Q: What does LAK give for La on Ta's site in a stack of amorphous Al2O3 between TaN(001) electrodes with 4.8 more O per nm² (0.8 Å from the electrode's outer plane at interface 1, at a site bonded to 5 N + 1 O, 8.0×10¹³ per cm²) (remark: one site in one model; includes a wider rearrangement of the stack; only its sign was checked against measurements)?
A: The shift of the electron barrier (positive if the effective work function rises) is -0.14 eV.

Q: What does HSE06 ΔSCF give for a Si atom (bonded to 4 N at 1.66 to 1.76 Å; 6.0 Å into the amorphous Si3N4 from the interface) in a stack of SiO2 on Si3N4 (remark: atoms' shifts narrowly missed their lab check; one small model of the interface; the frozen core made Si's shifts 12% too large in test molecules)?
A: The core-level Si 2p binding-energy shift (relative to the mean line inside the amorphous Si3N4) is 0.01 eV.